First-principles data

compound; symmetry; case; method; remark; result
hexagonal Ta2AgAl3; P63/mmc; -; EAM (force field); doubtful: it relaxed to a cell whose proportions differ from the given one's by over 8%; K0 125 GPa
tetragonal Ni2Cu; I41/amd; (001) slab, film 10.5 angstroms in thickness; r2SCAN; doubtful; spin polarization near the Fermi level -74.45 %
Ba2S; P4/nmm; neutral Ba vacancy (5-fold site), 24-atom cell; PBEsol; -; DOS within ~0.4 eV of EF 0.776 states/eV per atom
monoclinic CaTi2WO8; C2/m; (100) slab, film 10.5 angstroms in thickness; HSE06; -; "average nearest-neighbor distance 1.841 angstrom; slab thickness d between the centres of the outermost atoms 9.398 angstrom; minimum interatomic distance 1.690 angstrom"